Simulation summary

Q: What does r²SCAN give for Y6CN2 in C2/m, #12?
A: The net magnetic moment is 0.00 μB per atom.

Task: estimate the r²SCAN+rVV10 with HSE06 band edges result for Cmcm ZrSi2(001) on R3c LiNbO3(11-20) (remark: this method failed a lab check: a barrier's change between two metals on one substrate).
Answer: electron barrier 0.594 eV and hole barrier 4.44 eV

Q: What does HSE06 with spin–orbit coupling give for the CdSe/CdxMg1−xSe (x = 0.625) heterojunction on a (001) Zn0.125Cd0.875Se substrate?
A: The electron barrier from the first layer into the second is 0.434 eV, the hole barrier from the first layer into the second is 0.272 eV, the computed first layer's gap is 1.37 eV and the computed second layer's gap is 2.08 eV.

Q: What does r²SCAN+rVV10 give for an orthorhombic PtO2 (010)/hexagonal BN (0001) junction?
A: The work of separation is 0.350 J/m², the shortest distance across is 2.71 Å and the interface dipole is 1.37 eV.